Calculated properties

[LAK on r2SCAN geometries] Cl_S-doped wurtzite CdS (P63mc, 1.39% of S sites, 2.8×10²⁰ cm⁻³), periodic dopant array, charge state q = 0, cell fixed to the undoped r2SCAN+rVV10 lattice, no SOC (remark: not checked against measurements): doping-induced valence band edge shift (aligned at the host cores) = -0.021 eV, remaining spectral weight at the top of the valence band = 98 %, Cl contribution to the valence band maximum = 0.1 %, ΔEC on doping (host-core aligned) = -0.038 eV, spectral weight PKm(k) of the conduction band edge state = 99 %, Cl character of the CBM = 0.6 %
[r2SCAN+rVV10] bare MgO(100), etch step SF4(g) → F (on 1 Mg) + SF3 (on 2 Mg and 1 O), with the surface's Mg-O parted (SF4 breaking its S-F bond), 1.41 nm² cell (remark: the saddle covers only a later part of the step; charges from the smooth valence density): net charge of the gas-derived atoms at the transition state from Bader analysis = -0.46 e
[r2SCAN+rVV10] single Hf atom on freestanding GaSe monolayer with one Se vacancy in the top Se layer (remark: not checked against measurements; a trap on the path costs more to leave; from below, a trap on the path costs more to leave; the highest hop lies on one face, not in the crossing; assumes that the spin changes freely; leaving the opening costs more): penetration barrier from above, relative to the landing site = 2.27 eV, crossing barrier from the lower face to the upper face, with the landed adatom as initial state = 0.06 eV
[RPBE//r2SCAN+rVV10] Cu(100) clean surface, reaction AlMe3 → AlMe2* + Me* (dissociative adsorption), 1.01 nm² simulation cell (remark: not checked against measurements): adsorption energy before reaction (negative if bound) = 0.20 eV, E_rxn (product vs. separated reactants) = 0.30 eV
[HSE06-D3//r2SCAN+rVV10] WCl5 adsorbed on fluorinated bixbyite In2O3(111) with 3.4 bridging F per nm², adsorbed without dissociation, 0.56/nm² (remark: not checked against measurements; partly dissociated, with a bond stretched by over 18%; the gap nearly closes, so it's sensitive to the cell and method; a bond of the surface opens): E_ads (negative for stable adsorption) = -3.42 eV
[r2SCAN on r2SCAN+rVV10 geometries] 2H-WSe2 (P63/mmc) with V on 12.5% of the W sites (2.0×10²¹ cm⁻³), bulk layered crystal, periodic array of neutral dopants, at the undoped r2SCAN+rVV10 lattice, no spin-orbit coupling (remark: not checked against measurements): rigid-band EV − EF of the undoped host at the same hole density = 0.456 eV, DOS at the Fermi level in the rigid-band approximation (undoped host, same hole density) = 1.2e+22 per eV per cm³
[LDA + Kubo-Greenwood on PBEsol geometries] Ru48W12C40 with an amorphous structure, melt-quench model, fixed atomic positions (remark: the same calculation in r2SCAN missed its lab check on glasses; some light atoms bonded to each other; a learned potential made the glass): residual electrical resistivity = 161 μΩ-cm
[PBEsol on HSE06 geometries] alpha-quartz SiO2 in P3221, Hf on Si's site next to Sn on Si's site, charge -1, spin 1/2, about C1 symmetry, nucleus: Si with 4 O at 1.59 to 1.64 Å, 3.03 Å from the atom with the most spin (remark: a lower, rearranged state exists; the isotropic part lacks core polarization): isotropic part of the ²⁹Si hyperfine tensor = 4.93 MHz, anisotropic ²⁹Si hyperfine constant b (A∥ = a + 2b) = -0.55 MHz
[PBEsol on HSE06 geometries] hexagonal GaN, Nb on the Ga site, charge 0, spin 1, about C3v symmetry, nucleus: N with 3 Ga at 1.93 to 1.94 Å and 1 Nb at 2.07 Å, 2.07 Å from the atom with the most spin, mean of 3 alike: ¹⁴N Fermi contact hyperfine constant = -1.47 MHz, nitrogen-14 anisotropic hyperfine parameter (A∥ − a)/2 = 0.60 MHz, ¹⁴N NQCC = -1.39 MHz, integrated spin magnetization in the atom's Voronoi volume = 0.062 electrons
[r2SCAN on HSE06 geometries] monoclinic Ga2O3, S on the O site, charge +3, spin 1/2, on the O site with 3 Ga at a mean 1.91 Å, about C1 symmetry, nucleus: O with 3 Ga at 1.86 to 1.98 Å, 2.7 Å from the atom with the most spin (remark: this charge is never the stable one; in a test radical the isotropic part was over 25% off the all-electron value): isotropic ¹⁷O hyperfine constant A_iso = -21.9 MHz, ¹⁷O anisotropic hfi parameter (A∥ − a)/2 = -14.4 MHz
[HSE06] zircon-type ZrSiO4, defect pair of an interstitial H atom and F on the O site, charge -1, spin 1/2, about C1 symmetry, nucleus: Si with 1 H at 1.46 Å, 3 O at 1.65 to 1.68 Å and 1 F at 1.96 Å, 3.63 Å from the atom with the most spin: integrated spin magnetization in the atom's Voronoi volume = 0.010 electrons, net s-electron spin within the atom's projector augmented-wave sphere = 0.007 electrons, p-orbital spin population in the atom's PAW sphere = 0.005 electrons
[RPBE//rev-vdW-DF2] the reaction Ir(EtCp)(cod)* → Ir(cyclo[C(CHCH3)CHCHCHCH])(cod)* + H* on Ir(111) precovered with 3.7 CO per nm², 1.61 nm² cell, cod: 1,5-cyclooctadiene (remark: any barrier to entering the layer is left out): transition-state energy referenced to the vapor-phase reactant = 1.44 eV
[RPBE ΔSCF on r2SCAN+rVV10 geometries] clean Rh(111) surface, surface Rh atom (bonded to 9 Rh, and to Cl of the adsorbate; level with the adsorbate-free surface's top heavy atom; one of 4 alike) beside intact adsorbed WCl5, θ = 1.01 nm⁻² (remark: its lab check passed, but had no case like this; includes a rearrangement of the slab; may be in another magnetic state; at best metastable, as a reacted form is lower): Rh 3d5/2 core-level binding energy relative to EF (calibrated against one experimental peak) = 306.77 eV, Rh 3d5/2 relative binding energy (substrate line set to zero) = -0.45 eV
[PBEsol ΔSCF on r2SCAN geometries] zinc-blende InP in F-43m, P on In's site next to a vacancy of In, charge -1, atom: P with 4 P at 2.18 to 2.26 Å, part of the defect (remark: such values missed their lab check, which had only other elements; one k-point can split like atoms by about 0.3 eV): P 2p core-level shift relative to the perfect crystal = 2.57 eV
[harmonic transition-state theory on optB88-vdW//rev-vdW-DF2] elementary step CH3C(C)CH2* → CH2C(C)CH2* + H* on D0₂₃-type ZrAl3(110) with Al termination (remark: the same calculation in rev-vdW-DF2 missed its lab check on barriers): log10(k1/s⁻¹), forward step, T = 200 °C = 2.0, log10(k1/s⁻¹), forward step, T = 300 °C = 3.9, log10(k1/s⁻¹), forward step, T = 400 °C = 5.3, log10 of the reverse rate coefficient in s⁻¹ per surface site at 300 °C, for unit coverages of the reacting species = 3.1
[DD-PBE0 on HSE06 geometries] wurtzite AlN, defect pair of Ti on the Al site and Hf on the Al site, spin-3/2 center with charge -1 and roughly C1 symmetry (remark: the ground state is unsure): total spin population on the Al atoms = 0.36 electrons, total spin population on the Hf atoms = 0.46 electrons, total spin population on the N atoms = 0.52 electrons, total spin population on the Ti atoms = 1.67 electrons
[transition-state theory on r2SCAN+rVV10] amorphous WO3 network, one He atom, in the limiting constriction of one cell, whose centre lies 3.44 Å from the nearest atom of the undistorted network, shortest contact 3.43 Å for He···O (remark: not checked against measurements; a learned potential made the glass; its cells are open ones, with large voids; may be far too high, as there is hardly a barrier; the top is approximate, as no saddle converged; uncertain by an order of magnitude or more; a real film may be far more permeable): log_10 of the 25 °C dilute-gas permeability through that cell, expressed in mol s⁻¹ m⁻¹ Pa⁻¹ = -11.7, log_10 of the 200 °C dilute-gas permeability through that cell, expressed in mol s⁻¹ m⁻¹ Pa⁻¹ = -11.7, log_10 of the 400 °C dilute-gas permeability through that cell, expressed in mol s⁻¹ m⁻¹ Pa⁻¹ = -11.6
[r2SCAN+rVV10] SiH2(NEt2)2 adsorbed on Ge(100)-(2×1), with one Cl on each dimer atom, coverage 0.39 per nm², intact: E_def,surf = 0.00 eV, molecular deformation energy on adsorption = 0.02 eV, interaction term of the adsorption energy, with adsorbate and surface in their deformed geometries = -0.53 eV, ΔEc,nl on adsorption (nonlocal dispersion term) = -0.37 eV
[HSE06 on r2SCAN+rVV10 geometries] 2H-MoS2 (space group P63/mmc) with Zr replacing 4.17% of the Mo atoms (7.7×10²⁰ cm⁻³), layered bulk, periodic dopants (q = 0), undoped r2SCAN+rVV10 cell, w/o SOC (remark: not checked against measurements; the valence band edge is ill-defined): computed in-gap impurity band centroid above the valence band edge = 0.06 eV, computed E_bottom(in-gap impurity band) − EV = -0.02 eV, computed in-gap impurity band maximum above the valence band edge = 0.26 eV, filling factor of the impurity band within the energy gap = 0.0 %, degree of localisation on Zr of the impurity band in the gap = 10 %, contribution of the atoms neighboring Zr to the in-gap impurity band = 13 %
[PBEsol on rescaled r2SCAN geometries] additional H atom in a-Ta4N, most favorable site in a single supercell, 1.92, 1.99 and 2.00 Å from nearby Ta atoms, zero-point energy not included (remark: not checked against measurements; a learned potential made the glass): incorporation energy per atom at the most stable site (H2 gas reference) = -0.68 eV
[r2SCAN] interstitial Ti in amorphous LaAlO3, q = +1, midgap Fermi level, mean over the most stable site in each supercell (remark: not checked against measurements; a learned potential made the glass; charge or spin leaves the guest in some cells): solution energy referenced to bulk Ti = -0.38 eV, E_sol vs. isolated Ti atom = -5.03 eV
[B3LYP-D4/C-PCM] the aqueous cleavage of the Ge-Ge bond of Ge(OH)3-GeH3 (a cluster model of germanium) by HF2⁻ with NH4⁺, 3 further explicit waters, etchant at 1 mol/L, its parts already together, associative path (remark: this method missed its lab check; ωB97M-V's barriers for Ge and SiGe are far above those from measured etch rates): ΔG at 25 °C from the lower to the upper of the two points defining the ωB97M-V barrier = 152.3 kJ mol⁻¹
[r2SCAN+rVV10] a Si dangling bond (backed by three C) near the interface of SiO2 on the polar faces of 4H-SiC, 0.8 Å into the 4H-SiC from interface 1, the Si face, (0001), of 4H-SiC against SiO2, total charge 0, reaction: Si• + HCl → Si-Cl + H (remark: one path at one site in one model; not checked against measurements): reaction energy at infinite separation of reactants and products = 1.33 eV
[transition-state theory with Eckart tunneling on ωB97M-V//ωB97X-D3(BJ)] the gas-phase ligand exchange SiHCl2CH3 + Al(CH3)3 → SiCl2(CH3)2 + AlH(CH3)2 (remark: not checked against measurements): log10 rate constant (cm3 molecule-1 s-1, 100 °C, high-P limit) = -28.2, log10 rate constant (cm3 molecule-1 s-1, 200 °C, high-P limit) = -25.6, log10 rate constant (cm3 molecule-1 s-1, 300 °C, high-P limit) = -23.8, log10 rate constant (cm3 molecule-1 s-1, 400 °C, high-P limit) = -22.6
[PBEsol ΔSCF on r2SCAN geometries] α-Al2O3, defect pair of Y on the Al site and Hf on the Al site, charge +1, atom: Hf with 6 O at 1.99 to 2.09 Å, part of the defect (remark: such values missed their lab check, which had only other elements; the frozen core may make Hf's shifts 10 to 20% too large): Hf 4f BE shift referenced to the hafnium-on-aluminum defect with charge +1 = -0.19 eV
[r2SCAN+rVV10] free-standing ZrO2 slab (parent phase: polar orthorhombic Pca21, orientation: (001), cation layers: 6), P along [001], 1×2 supercell, 2 each of OH⁻ on the (+) polar surface and H⁺ on the (−) polar surface, Zr-site doping with 2 Dy plus 1 O vacancy per 53 Å² supercell, Dy in cation layer 1 counted from the (−) surface (remark: not checked against measurements; sensitive to the arrangement of H; the k-mesh can miss a band edge; 4f levels left out): surface ionization energy at the positive end of the polarization = 6.65 eV, ionization potential (IP) of the negative polar face = 5.90 eV, EA (positive polar face) = 2.67 eV, χ (P⁻ surface) = 1.92 eV, computed energy gap (counting any surface states) = 3.98 eV
[LAK on r2SCAN geometries] amorphous In-Ga-Zn-O (In:Ga:Zn = 5:1:3), In atom (neighbours O at 2.15, 2.16, 2.16, 2.19 and 2.21 Å; nearest metal In at 3.25 Å; 4.23 Å from the defect) at an O vacancy holding one H (charge 0; as H on metal; the missing O was bonded to 2 In and 2 Zn; nearest metals Zn at 2.0 Å, In at 2.1 Å, In at 2.1 Å, Zn at 3.2 Å and Zn at 3.5 Å) (remark: a learned potential made the glass; it may ionize in a larger cell; this form is never the stable one in HSE06): s-channel spin population in the atom's projector augmented-wave sphere = 0.001 electrons, p-orbital spin population in the atom's PAW sphere = 0.000 electrons, atomic d spin population ρd within the PAW radius = 0.000 electrons
[ωB97M-V//ωB97X-D3(BJ)] gaseous Rh(iPr-amd)(C2H4)⁺, cation of: (N,N'-diisopropylacetamidinato)(ethylene)rhodium: ground-state multiplicity = 2
[G0W0@ωB97X-D3(BJ)//ωB97X-D3(BJ)] gaseous Cr(CO)4(PH3), name: tetracarbonyl(phosphine)chromium (remark: not checked against measurements): ionisation energy of occupied level 1, counted from the highest, degenerate levels grouped = 7.4 eV, ionisation energy of occupied level 2, counted from the highest, degenerate levels grouped = 7.6 eV, ionisation energy of occupied level 3, counted from the highest, degenerate levels grouped = 11.7 eV, ionisation energy of occupied level 4, counted from the highest, degenerate levels grouped = 13.6 eV, ionisation energy of occupied level 5, counted from the highest, degenerate levels grouped = 13.7 eV, ionisation energy of occupied level 6, counted from the highest, degenerate levels grouped = 14.0 eV
[r2SCAN on HSE06 geometries] rutile GeO2 in No. 136, Ga on the Ge site, charge 0, spin 1/2, about Cs symmetry, nucleus: O with 3 Ge at 1.89 to 1.90 Å, 2.64 Å from the atom with the most spin, mean of 2 alike: ¹⁷O quadrupole coupling constant = 7.12 MHz, integrated spin magnetization in the atom's Voronoi volume = 0.036 electrons
[HSE06 ΔSCF on r2SCAN geometries] a-Ga-Zn-O (cation ratio Ga:Zn = 1:1), O atom (of a hydroxyl; neighbours Ga at 1.87 Å (which has 4 O), Zn at 2.04 Å (4 O); H at 0.967 Å; 0.97 Å from the defect) at an O vacancy holding two H (charge +2; as one H on metal and a hydroxyl; the missing O was bonded to 2 Ga and 1 Zn; nearest metals Zn at 1.7 Å, Ga at 1.8 Å, Ga at 3.0 Å, Ga at 3.1 Å and Ga at 3.6 Å) (remark: a learned potential made the glass; includes a lasting rearrangement of the glass; without the cell's charged background, about 0.2 eV higher per unit of positive charge): oxygen 1s core-level binding energy minus its mean value in the film without defects = 1.61 eV
[ωB97M-V//ωB97X-D3(BJ)] the gas-phase dissociation Te(NHMe)(NEtMe) → Te(NHMe) + NEtMe (remark: not checked against measurements): bond strength (BDE, 0 K) = 1.75 eV